Simulation summary

With r²SCAN+rVV10, we obtain for P63/m PrBr3(10-11) on P63/mmc MoTe2(0001) an ideal work of separation of 0.177 J/m2, a closest atomic contact across the interface of 3.62 Å and an interface dipole of -0.0341 eV. With r²SCAN+rVV10, we obtain for a cubic cobalt monosilicide (100)/hexagonal tungsten carbide (10-10) stack an ideal work of separation of 4.21 J/m2, a closest atomic contact across the interface of 1.92 Å and a work function of CoSi minus that of WC of -0.807 eV. With DFT-r2SCAN, we obtain for anti-Ruddlesden–Popper Ca4As2O (space group No. 139) a crystallographic density D_x of 3.42 g/cm3, a formation energy ΔE_cp relative to the most competing phases of -51 meV/atom and a cohesive energy per atom of 4.37 eV atom⁻¹. With r²SCAN+rVV10, we obtain for a tetragonal cobalt distannide (100)/bcc molybdenum(100) stack, lattice match 4 an ideal work of separation of 2.96 J/m2, a closest atomic contact across the interface of 2.65 Å and a work function of CoSn2 minus that of Mo of 0.396 eV. Calculations on a hexagonal cobalt(0001)/trigonal Ge2As2Te5(0001) stack with r²SCAN+rVV10 (remark: this method failed a lab check: work of separation) yield an ideal work of separation of 1.40 J/m2. Calculations on the interface between Tc3Ru and a-Al2O3 with r²SCAN with HSE06 band edges (remark: a learned potential made the glass; doubtful) yield an E_F − E_v at the interface of 4.26 eV. Calculations on a tetragonal Zr3GeO8(001)/orthorhombic antiperovskite Sr3SiO(010) heterostructure with r²SCAN+rVV10 with HSE06 band edges yield a valence band offset ΔE_v (positive if lower in Sr3SiO) of -3.54 eV and a conduction band offset ΔE_c (positive if lower in Sr3SiO) of 1.49 eV. With r²SCAN+rVV10 with HSE06 band edges, we obtain for a chalcopyrite zinc tin antimonide (101)/tetragonal tin dioxide (110) heterostructure, lattice match 2 a valence band offset ΔE_v (positive if lower in SnO2) of 3.37 eV and a conduction band offset ΔE_c (positive if lower in SnO2) of 0.875 eV. With r²SCAN+rVV10, we obtain for Fd-3m LuIr2(111) on Fm-3m Na2S(111) a closest atomic contact across the interface of 2.67 Å and an interface dipole of 0.990 eV. Calculations on Cmc21 Ge2ON2(110) on F-43m BeTe(110) with r²SCAN+rVV10 yield an ideal work of separation of 0.910 J/m2, a closest atomic contact across the interface of 1.57 Å and an interface dipole of 0.505 eV. With r²SCAN+rVV10 with HSE06 band edges, we obtain for an orthorhombic Ag2BaSnS4(010)/monoclinic bismuth diselenide (10-1) heterostructure a valence band offset ΔE_v (positive if lower in BiSe2) of 0.370 eV and a conduction band offset ΔE_c (positive if lower in BiSe2) of 0.746 eV. Calculations on a hexagonal titanium(10-10)/tetragonal Ba2ZrO4(001) stack with r²SCAN+rVV10 yield a closest atomic contact across the interface of 1.94 Å and an interface dipole of 3.54 eV. With r²SCAN+rVV10, we obtain for a tetragonal Pd4Se(100)/tetragonal hafnium dihydride (101) stack an ideal work of separation of 3.44 J/m2, a closest atomic contact across the interface of 1.81 Å and a work function of Pd4Se minus that of HfH2 of 1.08 eV. Calculations on a tetragonal Hf3Te2(001)/L10 platinum manganese (001) stack with r²SCAN+rVV10 yield an ideal work of separation of 1.26 J/m2, a closest atomic contact across the interface of 2.65 Å and a work function of Hf3Te2 minus that of MnPt of -1.09 eV. Calculations on a fcc gold(110)/cubic rubidium oxide (110) stack, lattice match 3 with r²SCAN+rVV10 yield a closest atomic contact across the interface of 2.00 Å and an interface dipole of 2.62 eV. With DFT-r2SCAN, we obtain for K5Na3Ta3Nb5O24 (space group P1) a shear modulus μ of 48 GPa and a Young's modulus E of 130 GPa. With r²SCAN+rVV10 with HSE06 band edges, we obtain for Fm-3m MgSe(100) on I41/a BaWO4(112), fit 2 a valence band offset ΔE_v (positive if lower in BaWO4) of 3.35 eV and a conduction band offset ΔE_c (positive if lower in BaWO4) of -0.326 eV. With r²SCAN+rVV10, we obtain for P-3m1 CaCd2As2(0001) on Fm-3m MgSe(100) an ideal work of separation of 0.608 J/m2, a closest atomic contact across the interface of 2.79 Å and an interface dipole of 0.182 eV. Calculations on the Ta2Se–1L-SnO interface with r²SCAN+rVV10 yield an unrelaxed work of separation W_sep of 0.263 J/m2, a monolayer–substrate separation of 3.56 Å, a contact work function of 3.72 eV and a sheet-induced vacuum level shift of 0.0671 eV. With r²SCAN+rVV10, we obtain for an orthorhombic silicon diselenide (010)/rhombohedral RbDyO2(0001) stack an ideal work of separation of 0.200 J/m2, a closest atomic contact across the interface of 3.70 Å and an interface dipole of 2.12 eV. Calculations on a WC-type molybdenum phosphide (10-10)/cubic silver oxide (100) stack, lattice match 3 with r²SCAN+rVV10 yield a closest atomic contact across the interface of 1.55 Å. Calculations on a tetragonal Ba2ZrO4(110)/trigonal CaCd2Sb2(01-11) heterostructure, lattice match 2 with r²SCAN+rVV10 with HSE06 band edges yield a valence band offset ΔE_v (positive if lower in CaCd2Sb2) of -3.02 eV and a conduction band offset ΔE_c (positive if lower in CaCd2Sb2) of 1.01 eV. With DFT-r2SCAN, we obtain for rock-salt TiN (space group Fm-3m) a r2SCAN work of adhesion to Ni(111) of 2.02 J/m2, an interfacial energy with Ni(111) (r2SCAN) of 1.60 J/m2 and a W_ad/W_coh with Ni(111) (r2SCAN) of 0.48. With r²SCAN+rVV10, we obtain for an oP10-CrB4(001)/orthorhombic iridium monosilicide (011) stack an ideal work of separation of 3.33 J/m2, a closest atomic contact across the interface of 1.95 Å and a work function of CrB4 minus that of IrSi of -0.131 eV.